DFT results

r²SCAN+rVV10 and r²SCAN gives triclinic GeSbF5 [P1] a largest longitudinal e of 1.23 C/m², a largest longitudinal d of 48.2 pC/N, a largest shear d of 99.5 pC/N, a size of hydrostatic d of 36.9 pC/N, a largest longitudinal g of 413 mV m/N and a largest thickness coupling k2 of 44.2 %.
r²SCAN+U gives monoclinic Li2CrVO4 [C2/m] (300 K) a lattice thermal conductivity (a) of 6.0 W/(m K), a lattice thermal conductivity (b) of 14 W/(m K) and a lattice thermal conductivity (c) of 12 W/(m K).
DFT (r2SCAN) gives tetragonal Ti2Bi [I4/mmm] a net moment of 0.00 μB/atom.
r²SCAN+SOC predicts that n-type conduction in tetragonal silver indium ditelluride (AgInTe2) [P-4m2] (remark: The undoped crystal's own electrons and holes change the coefficient by 10 μV/K or more up to 10¹⁸ per cm³ at 600 K and up to 10¹⁹ at 900 K, and the second set's often at heavier doping and lower temperature too. Those values hang on the gap, and on giving electrons and holes the same relaxation time. r2SCAN usually makes a gap too narrow. HSE06 gives these bands a gap of 0.45 eV) has a highest power factor over relaxation time (with a coefficient of at least 100 microvolt per K, 300 K) of 0.64 ×10¹⁰ W/(m K² s) and a highest power factor over relaxation time (with a coefficient of at least 100 microvolt per K, 600 K) of 11 ×10¹⁰ W/(m K² s).